First-principles data

Calculations on a Sr-on-Ca substitution in CaMgAl$_4$ (space group F$\bar{4}$3m, no. 216) (sublattice concentration 1/8) with vdW-DF-cx (remark: doubtful) yield a density of states N(E) averaged over approximately E$_F$ ± 0.4 eV of 0.538 states/eV per atom. With r2SCAN+rVV10, we obtain for Zr substituting for Sc in CaScB4 (space group P6/mmm) (1 in 4) a density of states N(E) averaged over approximately E$_F$ ± 0.4 eV of 0.227 states/eV per atom.